Calculated properties

transition-state theory on optB88-vdW//r²SCAN+rVV10 predicts that tricarbonyl(trimethylenemethane)ruthenium adsorbed on a full inhibitor layer of 3-hexyne (bound by hexyne → C6H9* + ½ H2; 3.2 per nm²), less one molecule per cell, on clean Ru(0001) surface (in-plane cell area 1.57 nm²) (remark: not checked against measurements; with estimated vibrations) has a log10(k_des/s⁻¹) for molecular desorption at 150 °C of 11.6 and a log10(k_des/s⁻¹) for molecular desorption at 250 °C of 12.8.

transition-state theory on ωB97M-V//r²SCAN+rVV10 predicts that (1-ethyl-1,4-cyclohexadiene)(ethylbenzene)ruthenium adsorbed on a full inhibitor layer of (dimethylamino)trimethylsilane (bound by SiMe3(NMe2) + H* → SiC3H9* + C2H7N; 2.8 per nm²) on amorphous SiO2 with 4.1 OH per nm² (1.45 nm² cell) (remark: not checked against measurements; crowded by its periodic images; one patch of a glass that a learned potential made; the slab has a lower form; with estimated vibrations) has a log10(k_des/s⁻¹) for molecular desorption at 150 °C of 11.5 and a log10(k_des/s⁻¹) for molecular desorption at 250 °C of 13.0.

transition-state theory on optB88-vdW//r²SCAN+rVV10 predicts that HfCl4 adsorbed on a full inhibitor layer of ethanol (bound by EtOH → C2H5O* + ½ H2; 6.7 per nm²) on bare TiN(100) (1.78 nm² cell) (remark: not checked against measurements; with estimated vibrations) has a log10(k_des/s⁻¹) for molecular desorption at 150 °C of 12.1 and a log10(k_des/s⁻¹) for molecular desorption at 250 °C of 13.0.

transition-state theory on r²SCAN+rVV10 gives (cyclopentadienyl)tris(dimethylamido)hafnium adsorbed on a full inhibitor layer of butylphosphonic acid (bound by BuPO3H2 → PC4H10O3* + ½ H2; 5.4 per nm²) on clean W(110) surface (in-plane cell area 1.48 nm²) (remark: not checked against measurements; with estimated vibrations) a log10(k_des/s⁻¹) for molecular desorption at 150 °C of 12.2.

transition-state theory on ωB97M-V//r²SCAN+rVV10 gives an inhibitor layer of imidazole (bound by imidazole → imidazole*) on amorphous Al2O3 with 7.2 OH/nm² (1.11 nm² periodic slab, molecular surface concentration 0.9 nm⁻²) (remark: r2SCAN+rVV10 missed its lab check on layers' densities and losses; one patch of a glass that a learned potential made; the slab has a lower form) a log10(k_des/s⁻¹) for molecular desorption at 150 °C of -0.1, a log10(k_des/s⁻¹) for molecular desorption at 250 °C of 3.2, a log10(k_des/s⁻¹) for molecular desorption at 350 °C of 5.5 and a log10(k_des/s⁻¹) for molecular desorption at 450 °C of 7.1.

transition-state theory on optB88-vdW//r²SCAN+rVV10 gives Si2Cl6 adsorbed on a full inhibitor layer of butanethiol (bound by BuSH → C4H9S* + ½ H2; 6.1 per nm²) on bare Cu(111) (1.48 nm² cell) (remark: not checked against measurements; with estimated vibrations) a log10(k_des/s⁻¹) for molecular desorption at 250 °C of 12.9.

transition-state theory on HSE06-D3(BJ)//r²SCAN+rVV10 predicts that aniline adsorbed on β-Si3N4(0001) with 6.0 Cl and 6.0 NH per nm² (1.50 nm² cell) (remark: not checked against measurements) has a log10(k_des/s⁻¹) for molecular desorption at 150 °C of 12.2 and a log10(k_des/s⁻¹) for molecular desorption at 250 °C of 13.0.

transition-state theory on optB88-vdW//r²SCAN+rVV10 predicts that MoCl5 adsorbed on a full inhibitor layer of bis(dimethylamino)dimethylsilane (bound by SiMe2(NMe2)2 + H* → SiC4H12N* + C2H7N; 2.3 per nm²) on hydroxylated m-ZrO2(-111), bridging OH coverage 4.5 nm⁻² (in-plane cell area 1.33 nm²) (remark: not checked against measurements; the reference layer relaxed to a lower form; with estimated vibrations) has a log10(k_des/s⁻¹) for molecular desorption at 250 °C of 12.4.